DFT results

r²SCAN gives grain boundary diffusion of Sn along the Σ5 (310)[001] symmetric tilt grain boundary in fcc Rh (remark: this method missed its lab check) a ΔE for moving the solute from its most stable bulk Rh site to the segregation site (negative = downhill) of -0.52 eV.